{"formula": "TiMnO4", "sg": "I-4m2", "case": "V substituting for Mn, 1 in 5", "xc": "r2SCAN meta-GGA", "lattice constant a [Å]": 3.756, "lattice constant c [Å]": 9.334, "mean distance from the doped site to its 6 nearest neighbours [Å]": 1.883, "change in volume per atom [%]": 0.828}